Computed values

## Zn2La4O (I4/mmm, tetragonal)
r²SCAN results
density of states N(E) averaged over approximately E_F ± 0.2 eV: 0.438 states/eV per atom